| Crystal | Space group | Case | Method | Remark | Result |
|---|---|---|---|---|---|
| α-quartz SiO2 | - | Ge–vacancy complex (Ge_Si–Vac_O), spin magnetic moments of 1 and 0 μB in charge states -1 and -2, respectively | HSE06 | the same atoms are lower as another defect; such barriers missed their lab check, and real ones can be far lower | classical capture barrier from the configuration-coordinate curves (electron capture at charge -1) 0.16 eV; Marcus capture barrier (electron capture at charge -1) 0.15 eV |
| NbN | P-6m2, no. 187 | substitutional K impurity at the Nb site, chemical potentials bounded by the elemental phases or spontaneous vacancy formation, competing compounds not considered | optB86b-vdW on r2SCAN geometries | not checked against measurements; a structure wasn't relaxed in its final electronic state | solution energy (Nb-rich, K from bulk K) 6.42 eV; solution energy (N-rich, K from bulk K) 3.75 eV |
| amorphous In-Zn mixed oxide with a molar In-to-Zn ratio of 2:1 | - | In atom (neighbours O at 2.07, 2.18, 2.18, 2.20 and 2.32 Å; H at 2.00 Å; nearest metal In at 3.06 Å; 2.0 Å from the defect) at an O vacancy holding one H (charge 0; as H on metal; the missing O was bonded to 3 In; nearest metals In at 1.8 Å, In at 2.3 Å, In at 2.3 Å, Zn at 3.1 Å and In at 3.5 Å) | LAK on r2SCAN geometries | not checked against measurements; a learned potential made the glass; it may ionize in a larger cell; the isotropic part lacks core polarization; this form is never the stable one in HSE06 | isotropic ¹¹⁵In hyperfine coupling 299 MHz; principal ¹¹⁵In hyperfine value (smallest in size) 276 MHz; principal ¹¹⁵In hyperfine value (middle in size) 279 MHz; principal ¹¹⁵In hyperfine value (largest in size) 341 MHz |
| Ir(MeCp)(cod) adsorbed on Ir(111) precovered with 5.0 O per nm² | - | 1.61 nm² cell, cod: 1,5-cyclooctadiene | rev-vdW-DF2 | - | shortest bond from adsorbate C to surface Ir 2.16 Å; longest Ir-C bond length within the adsorbate 2.35 Å; longest C-C bond length within the adsorbate 1.54 Å; C-H bond length within the adsorbate 1.18 Å |
| interstitial F beneath the Si-terminated C49-TiSi2(021) surface | - | axes a < c < b, the most weakly bound atom of an adsorbed layer of 4.9 F atoms/nm² (4 per cell), with the others left on the surface, most stable site up to 2.37 Å deep | BEEF-vdW on rescaled rev-vdW-DF2 geometries | the same calculation in rev-vdW-DF2 missed its lab check on pure metals; the real surface would probably be partly covered by its own adatoms; metastable, as a structure with a displaced host atom lies over 1 eV lower | energy relative to F on the surface 4.06 eV |
| one Ar atom on free-standing monolayer 1H-MoS2 with a vacancy of one Mo and three of its S neighbours (cut from the upper face) | - | physisorbed on the top face, at its minimum | r2SCAN+rVV10 | the defect has reconstructed, with an atom moved to another site | theoretical gap between the filled and empty levels at Γ (in a periodic sheet of 77 atoms) 0.99 eV |
| amorphous Ga-Zn mixed oxide with a molar Ga-to-Zn ratio of 1:5 | - | Zn atom (bonded to 4 O; 3.38 Å from the defect) at an O vacancy (charge +2; the missing O was bonded to 2 Ga and 1 Zn; nearest metals Ga at 2.1 Å, Zn at 2.6 Å, Zn at 3.0 Å, Ga at 3.3 Å and Zn at 3.4 Å) | r2SCAN | such values missed their lab check; a learned potential made the glass | quadrupole coupling C_Q of ⁶⁷Zn 22.8 MHz; field-gradient asymmetry η 0.81 |
| a-InGaZnO4 cooled at a rate of 3 × 10¹² K/s | - | H atom (neighbours Ga at 1.59 Å (which has 3 O), Zn at 1.84 Å (4 O); nearest O at 2.49 and 2.59 Å) at an O vacancy with one H 3.4 Å away (charge -1; as H on metal; the missing O was bonded to 2 Ga and 2 Zn; the metals nearest to the vacant site are Zn at 1.3 Å, Zn at 1.6 Å, Ga at 2.3 Å, In at 2.8 Å and Ga at 3.2 Å) | HSE06 on r2SCAN geometries | such values missed their lab check, which had only other elements; a learned potential made the glass; it may ionize in a larger cell; metals trap two of the electrons, and in HSE06 such forms are almost never as stable as charge +1 | quadrupole coupling C_Q of ²H 0.088 MHz; field-gradient asymmetry η 0.05 |
| aqueous conversion of [Mn(C6H5O7)(H2O)3] (octahedral, quintet, ligand bound by 1 alcohol O and 2 carboxyl O, protonated at carboxyl O) to [Mn(C6H6O7)(OH)(H2O)2] (octahedral, quintet, ligand bound by 1 alcohol OH and 2 carboxyl O, protonated at carboxyl O and coordinated alcohol O) | - | balanced by liquid water; ligand, in any protonation state: citrate | ωB97M-V/SMD//B3LYP-D4 with 12 explicit outer waters and a learned potential's vibrations | not checked against measurements; unsure by about 10 kJ/mol | standard Gibbs energy change at 25 °C 13.0 kJ/mol |
| elementary step HCOOH* → HCO* + OH* over Mo(110) in the presence of 4.5 preadsorbed N(CH3)2 species per nm² | - | surface cell area 1.12 nm² | rev-vdW-DF2 | this method missed its lab check on clean surfaces' barriers; the layer rearranges into a higher form than its reference, and a lower one may exist | activation barrier from the adsorbed reactant 0.47 eV; reverse activation barrier from the separately adsorbed products 1.87 eV; energy of the transition state less that on the clean surface, both relative to the gas 0.95 eV |
| AlP (F-43m) with Sn on 3.12% of the Al sites (7.6×10²⁰ cm⁻³) | - | periodic array of neutral dopants, at the undoped r2SCAN lattice, no spin-orbit coupling | LAK on r2SCAN geometries | not checked against measurements | number of free electrons per dopant 1 |
| CH3CNCH3* → CH3N* + CH3C* on Al-terminated NiAl(100) | - | - | harmonic transition-state theory on rev-vdW-DF2 | this method missed its lab check on barriers | log10 of the forward rate constant in s⁻¹ (200 °C) 4.6; log10 of the forward rate constant in s⁻¹ (300 °C) 6.2; log10 of the forward rate constant in s⁻¹ (400 °C) 7.4; log10 of the backward rate constant in s⁻¹ (300 °C, per site at unit coverages) 4.8 |
| bare AlN(10-10) surface | - | reaction In(CH3)3(g) → In(CH3)2* + CH3* (dissociative adsorption; In(CH3)2 goes to the N atom and CH3 to the Al atom) at two top atoms that face each other across a trough (bare Al and bare N), 1.23 nm² surface cell | r2SCAN+rVV10 | - | length of the new In-N bond in the product 2.38 Å; length of the new C-Al bond in the product 2.00 Å |
| amorphous Ga-Zn mixed oxide with a molar Ga-to-Zn ratio of 1:1 | - | O atom (bonded to 2 Ga and 1 Zn at 1.80 to 1.95 Å), quenched sample no. 6, free of defects | r2SCAN with semicore states | such values missed their lab check; a learned potential made the glass | quadrupole coupling C_Q of ¹⁷O 5.01 MHz |
| C vacancy near the interface of nitrided SiO2 on the polar faces of 4H-SiC | - | 6.4 Å into the 4H-SiC from interface 1, the Si face, (0001), of 4H-SiC against nitrided SiO2, at a site bonded to 4 Si | HSE06 | one site in one model; this method missed its lab check | vertical level above valence band of 4H-SiC (charge 0 to -1) 3.26 eV; relaxation energy after the vertical transition (charge 0 to -1) 0.52 eV; vertical level above valence band of 4H-SiC (charge -1 to 0) 2.16 eV; relaxation energy after the vertical transition (charge -1 to 0) 0.58 eV; mass-weighted displacement ΔQ between the charge states (0/-1) 1.7 amu^½ Å |
| Si | Fd-3m | ordered alloy with N on 1 of 16 Si sites, neutral Si15N cell of symmetry R3m, in tension along [111], other stresses relaxed | PBEsol | not checked against measurements; the cell distorts with no load, and only one orientation of that was followed; earlier instabilities weren't tested | ideal tensile strength (first peak of the true stress) 16.5 GPa; engineering tensile strain at the peak stress 18.7 %; change in the ideal tensile strength from the pure host's -18.2 % |